Computed values

PET-OMat-S (machine-learned potential) run on ordered CdTe0.25S0.75 (#221) finished: shear modulus (Hill average) = 29.31 GPa, Young's modulus (Hill average) = 75.79 GPa, highest zone-centre vibration of the computed cell = 186.9 cm⁻¹, Poisson's ratio (Hill average) = 0.293, longitudinal speed of sound in a polycrystal = 4.064 km/s, transverse speed of sound in a polycrystal = 2.200 km/s
PET-OMat-S (machine-learned potential) run on Sc2AlBP4 (Cm) finished: shear modulus (Hill average) = 28.95 GPa, Young's modulus (Hill average) = 76.96 GPa, highest zone-centre vibration of the computed cell = 555.5 cm⁻¹, Poisson's ratio (Hill average) = 0.329, longitudinal speed of sound in a polycrystal = 6.479 km/s, transverse speed of sound in a polycrystal = 3.270 km/s
MACE-MPA-0 (machine-learned potential) run on Cd2SO (#123) finished: shear modulus (Hill average) = 34.94 GPa, Young's modulus (Hill average) = 94.33 GPa, energy of mixing from CdO and CdS in the Fm-3m structure = 164.5 meV/atom, Poisson's ratio (Hill average) = 0.350, longitudinal speed of sound in a polycrystal = 4.765 km/s, transverse speed of sound in a polycrystal = 2.290 km/s
PET-OMAD-S (machine-learned potential) run on TiNbGeSi3 (C2) finished: shear modulus (Hill average) = 109.1 GPa, Young's modulus (Hill average) = 261.9 GPa, Poisson's ratio (Hill average) = 0.201, longitudinal speed of sound in a polycrystal = 7.160 km/s, transverse speed of sound in a polycrystal = 4.382 km/s, elastic Debye temperature = 590.7 K